DFT results

## Ti<sub>2</sub>CrN<sub>3</sub> (Immm, no. 71)
PBEsol results
remark: without LO-TO splitting
highest-frequency Γ mode without LO–TO splitting: 612 1/cm

## Al<sub>2</sub>NP (P3m1, no. 156)
LDA results
remark: without LO-TO splitting
highest-frequency Γ mode without LO–TO splitting: 652 1/cm